DFT results

paralaurionite (lead hydroxychloride) / rev-vdW-DF2 / formation energy -1.24 eV/atom; vs experiment: Pb(OH)Cl (laurionite, Pnma): formation enthalpy -110.1 kcal/mol
YPt2In (P63/mmc), (10-13) surface / r²SCAN / surface energy 1.28 J/m2
cubic perovskite RbZnF3 (Pm-3m) / r²SCAN / shear modulus 41 GPa / Young's modulus 106 GPa
monoclinic Bi₄MgO₉(111̄) slab (P2/c) / r²SCAN / surface energy 0.49 J/m2
monoclinic Mg₃CdO₄ (Cm) / HSE06 / formation energy -2.25 eV/atom
AuGaSn (P-6m2) / r²SCAN / density 10.01 g/cm³ / energy above competing phases 126 meV/atom / cohesive energy 3.21 eV/atom / states at Fermi level 0.39 per eV per atom
Ca₃Al₂Si₃O₁₂ garnet, start: r²SCAN / G0W0 from r2SCAN / least direct gap by G0W0 from r2SCAN 8.63 eV / excess of the least direct gap over the band gap by G0W0 from r2SCAN 0.00 eV
trigonal CaAl₂Ge₂ (P3̄m1) / vdW-DF-cx / density 3.74 g/cm³ / energy above competing phases -96 meV/atom / states at Fermi level 0.11 per eV per atom
monoclinic Nb₅Se₈ (C2/m) / LDA / density 7.18 g/cm³ / energy above competing phases 19 meV/atom / states at Fermi level 0.24 per eV per atom
orthorhombic Bi₃GaS₆ (Cmc2₁) / perturbation theory (r2SCAN) / electronic permittivity, as AMSET was given it 10.9
triclinic Sc₄Ti₃O₁₂ (P1̄) / r²SCAN / volume 10.7 Å³/atom
tetragonal Mn₃FeAl₄ (P4/mmm) / r²SCAN / bulk modulus 105 GPa
ScNb2O6 (P21/c) / r2SCAN, with a core hole / mean O 1s binding energy with a core hole 530.53 eV / range of the O 1s binding energies over the sites 0.24 eV
hexagonal yttrium disilicide (YSi₂) (P6/mmm) / r2SCAN+rVV10 / density 4.24 g/cm³ / energy above competing phases 94 meV/atom / cohesive energy 5.24 eV/atom / states at Fermi level 0.61 per eV per atom; vs experiment: density 4.265 g/cm³ (hexagonal, X-ray)
orthorhombic BiScO₄ (Cmmm) / an independent-particle absorption spectrum (r2SCAN, shifted to HSE06's gap) / computed height of the onset of absorption above the band gap 0.65 eV
trigonal Ge₂Te₃ (P3̄1m) / r2SCAN+U+rVV10 (remark: without scattering by electrons) / lattice thermal conductivity along a at 300 K by the Boltzmann equation in r2SCAN+U 2.40 W/(m K) / lattice thermal conductivity along b at 300 K by the Boltzmann equation in r2SCAN+U 2.40 W/(m K) / lattice thermal conductivity along c at 300 K by the Boltzmann equation in r2SCAN+U 0.95 W/(m K) / mean lattice thermal conductivity with one isotope of each element at 300 K by the Boltzmann equation in r2SCAN+U 1.93 W/(m K) / lattice thermal conductivity in its best direction at 300 K by the Boltzmann equation in r2SCAN+U 2.40 W/(m K)
tetragonal In₂GeS(101) slab (I4̄2d) / r2SCAN+rVV10 / surface energy 0.74 J/m2
tetragonal Mg₃₀FeSnO₃₂ (P4/mmm) / r2SCAN+U / bulk modulus 162 GPa
monoclinic HfZrS₆ (Pm), scheme: MBD-FI, parts: layers / HSE06+TS (on r2SCAN+rVV10's structures) / exfoliation energy in HSE06+TS 26.8 meV/Å²
half-Heusler TiPtGe (F4̄3m) / HSEsol / static dielectric constant 20.7
monoclinic Pb₃TiO₅ (P2₁) / r2SCANh, of the electrons alone, at long wavelengths / birefringence 0.081 / refractive index 2.186
cubic InAl₃Sb₄ (P4̄3m) / a model fitted to full electron-phonon transport (PBEsol, on bands fitted to HSE06's, with spin-orbit coupling) / best power factor with electrons, as a mean over directions, by a model fitted to full matrix elements 18 μW/(cm K²)
rhombohedral Pb₂Sn₂As₃ (R3̄m) / r²SCAN / root-mean-square Fermi velocity 7.44 10⁵ m/s / plasma frequency along a 4.08 eV / plasma frequency along b 4.08 eV / plasma frequency along c 3.21 eV
double perovskite Ba₂LuSbO₆ / r2SCANh / volume 14.5 Å³/atom